First-principles data

With r²SCAN+rVV10, we obtain for SnPS3 in C2/m, no. 12 (remark: doubtful: it includes the strain energy of another functional's geometry) an E_f of -0.4 eV atom⁻¹.
With rev-vdW-DF2, we obtain for Pb2BiTaO6 in Pmm2, no. 25 (P = 3 GPa) a lattice parameter along the a axis of 3.941 Å, a b of 7.915 Å, a unit-cell parameter c of 5.172 Å, a density of 9.267 g/cm^3, a nearest-neighbor distance averaged over all atoms of 2.086 Å and a minimum distance from Bi to its nearest neighbors of 2.208 Å.
With GFN1-xTB (tight binding), we obtain for a 2D form of NbWS4 (under an in-plane biaxial strain of +1.6%) (remark: without LO-TO splitting) a highest-frequency Γ mode without LO–TO splitting of 395 cm^-1.
With AM05, we obtain for FeTaO2Se2 in P2/m, no. 10 (-1.5% uniaxial strain parallel to [001]) a D(E) averaged from about 0.4 eV below to about 0.4 eV above EF of 0.523 states/eV per atom and a largest single-site spin moment (m_max) of 3.118 μB.